At the r2SCAN level, MnCo5Ga2 (space group P4/mmm) (remark: 60% if the elements aren't told apart) shows a share of the equilibrium shape on its main form of face of 42 %.

According to r²SCAN+rVV10, Ta2V3Ru (space group P-3m1) (remark: 51% if the elements aren't told apart) has a share of the equilibrium shape on its main form of face of 27 %.

According to r2SCAN, Mn3Ga2O8 (space group C2/m) has a share of the equilibrium shape on its main form of face of 39 % and a formation energy of a 5 nm particle of -1.950 eV per atom.

At the r²SCAN+rVV10 level, Mg2Cu3Zn (space group R-3m) (remark: 63% if the elements aren't told apart) shows a share of the equilibrium shape on its main form of face of 32 %.

According to r2SCAN, Y4NiRh3 (space group Pmmm) (remark: 39% if the elements aren't told apart) has a share of the equilibrium shape on its main form of face of 20 %.

At the r2SCAN level, Mn4Fe3Al (space group R-3m) (remark: 46% if the elements aren't told apart) shows a share of the equilibrium shape on its main form of face of 34 %.

According to r2SCAN, Sc2ZrN3 (space group Immm) (remark: 100% if the elements aren't told apart) has a share of the equilibrium shape on its main form of face of 66.8 %.

At the r2SCAN level, TiMo4 (space group R-3m) (remark: 54% if the elements aren't told apart) shows a share of the equilibrium shape on its main form of face of 27.6 %.